We ran DFT (r2SCAN) on the 197Au Mössbauer spectrum of Zr3NiRhAuZn3 (P-6) and found that its Au quadrupole splitting is 1.91 mm/s, its main component V_zz of the EFG tensor at Au is 18.0 ×10²¹ V/m² and its η_Q(Au) is 0.00. When Mo4Fe3 (P6/mmm) is calculated with r2SCAN + SOC, the magnetocrystalline anisotropy constant is 5.93 MJ/m³ and the magneto-crystalline anisotropy energy E_MCA is 1.2 meV per magnetic atom.